c-boron nitride, B vacancy (VB), charge 0, spin 3/2, about Td symmetry, nucleus: B with 4 N at 1.56 Å, 2.88 Å from the atom with the most spin, mean of 12 alike by r2SCAN on HSE06 geometries (remark: in a test radical the isotropic part was over 25% off the all-electron value) -> isotropic ¹¹B hyperfine coupling constant -0.98 MHz, b(¹¹B) (A∥ = a + 2b) 0.30 MHz